Calculations on ZrSeTe [I212121] (uniaxial [010] strain of +0.5%) with DFT-r2SCAN yield a median of the optical transition energies of 3.832 eV.

Calculations on Li2TaBiO6 [R3] (+1.5% shear, axes [0001] and [11-20]) with DFT-PBEsol yield a median of the optical transition energies of 5.472 eV, an E_strain of 0.737 meV per atom and a σ_shear of 1.421 GPa.

With TASK, we obtain for TaReTe4 [Pmmn] a median of the optical transition energies of 3.564 eV.

With DFT-PBEsol, we obtain for AgBC4N4 [P-43m] a median of the optical transition energies of 7.561 eV.

With DFT-r2SCAN, we obtain for Bi2Se3 [P-421c] a median of the optical transition energies of 3.182 eV.

Calculations on Li3N [Pm-3m] with DFT-HSE06 yield a median of the optical transition energies of 4.579 eV.

Calculations on SnPtSe4 [C2/m] with rev-vdW-DF2 yield a median of the optical transition energies of 2.416 eV.

Calculations on RhGeS [P21/c] with DFT-PBEsol (remark: doubtful: so small a gap may close between the k-points) yield a median of the optical transition energies of 2.431 eV.

With Hartree-Fock, we obtain for CuGa4AlTe8 [P-42m] (under uniaxial strain of +3% in the [001] direction, other dimensions fixed) a median of the optical transition energies of 10.39 eV.

With rev-vdW-DF2, we obtain for NiN4H6O4 [C2/m] (at 2 GPa) a median of the optical transition energies of 5.245 eV.

Calculations on orthorhombic AgAlO2 with v2-sregTM yield a median of the optical transition energies of 7.577 eV.

Calculations on 2H-YCuO2 [P63/mmc] (-1.5% (0001) biaxial strain) with mBJ yield a median of the optical transition energies of 7.189 eV.

Calculations on SeO2 [Pmc21] (+1.5% biaxial strain in the (100) plane) with rev-vdW-DF2 (remark: doubtful: it relaxed to a cell whose proportions differ from the given one's by over 8%) yield a median of the optical transition energies of 6.246 eV, an E_strain of 0.483 meV per atom and a direction-averaged in-plane stress σ_ip (positive for tension) of 0.718 GPa.

Calculations on Ca2AlTaO6 [Fm-3m] with HLE17 yield a median of the optical transition energies of 8.061 eV.

Calculations on Al3B3N3SbP2 [P31m] (+1.5% (0001) biaxial strain) with SCAN yield a median of the optical transition energies of 5.815 eV, an E_strain of 6.765 meV per atom and a direction-averaged in-plane stress σ_ip (positive for tension) of 5.873 GPa.

Calculations on BPH5Br [Cmc21] with rev-vdW-DF2 yield a median of the optical transition energies of 8.210 eV.

With DFT-r2SCAN, we obtain for YAlO2S [P4mm] (-2.4% (001) biaxial strain) a median of the optical transition energies of 8.516 eV, an E_strain of 18.46 meV per atom and a direction-averaged in-plane stress σ_ip (positive for tension) of -8.616 GPa.

With DFT-r2SCAN, we obtain for Mg2PbZnTe4 [Pm] (+1.5% uniaxial strain along [100], other dimensions held) a median of the optical transition energies of 4.370 eV, an E_strain of 0.862 meV per atom and an applied uniaxial stress (σ > 0 for tension) of 0.572 GPa.

Calculations on Kr [Fm-3m] (at 4 GPa) with HSE06+BSE yield a median of the optical transition energies of 11.05 eV.

Calculations on K2PbSnGeTe4 [Cm] with mBEEF yield a median of the optical transition energies of 3.259 eV.

With DFT-PBEsol, we obtain for Ca2Si3O8 [C2/m] (+1% (001) biaxial strain) a median of the optical transition energies of 11.67 eV, an E_strain of 1.305 meV per atom and a direction-averaged in-plane stress σ_ip (positive for tension) of 2.276 GPa.

With rev-vdW-DF2, we obtain for Sn2SeTe [Cm] a median of the optical transition energies of 1.945 eV.

Calculations on In2AlPAs2 [Pm] (using the In2GaPAs2 cell parameters) with DFT-r2SCAN yield a median of the optical transition energies of 4.340 eV.

Calculations on NaZrPO5 [C2/c] with DFT-r2SCAN yield a median of the optical transition energies of 10.54 eV.

Calculations on AlAsSiS [P3m1] (-0.5% biaxial strain in the (0001) plane) with HSE06+BSE yield a median of the optical transition energies of 4.819 eV.

With TASK, we obtain for pyrite-type ZnO2 a median of the optical transition energies of 11.37 eV.

Calculations on InAl2GaAs2Sb2 [Cm] with SCAN+rVV10 yield a median of the optical transition energies of 3.761 eV.

With DFT-r2SCAN, we obtain for AgH2OCl [Pmma] (-1% (001) biaxial strain) a median of the optical transition energies of 9.267 eV, an E_strain of 0.356 meV per atom and a direction-averaged in-plane stress σ_ip (positive for tension) of -0.298 GPa.

With r²SCAN+D3(BJ), we obtain for ZrSe3 [P21/m] (+2% (001) biaxial strain) a median of the optical transition energies of 4.362 eV, an E_strain of 7.042 meV per atom and a direction-averaged in-plane stress σ_ip (positive for tension) of 2.332 GPa.

Calculations on ZrSnSi2O8 [I-4] (-1.5% (001) biaxial strain) with DFT-r2SCAN yield a median of the optical transition energies of 10.56 eV, an E_strain of 7.046 meV per atom and a direction-averaged in-plane stress σ_ip (positive for tension) of -7.461 GPa.

Calculations on Rb2KNb3O9 [P3m1] (at a pressure of 12 GPa) with DFT-r2SCAN yield a median of the optical transition energies of 6.106 eV.

With rev-vdW-DF2, we obtain for 2H-WTe2 (uniaxial [11-20] strain of +0.75%) a median of the optical transition energies of 3.266 eV, an E_strain of 0.538 meV per atom and an applied uniaxial stress (σ > 0 for tension) of 0.919 GPa.